Formula  Space group  System  Functional  Remark  Transition level ε(+1/0) measured from the VBM [eV]  Transition level ε(+1/0) measured down from the CBM [eV]
alpha-quartz silicon(IV) oxide  P3221, trigonal  C–Hf defect pair (C_Si–Hf_Si)  HSE06  C_Si–Hf_Si can rearrange into a lower defect  1.04  6.74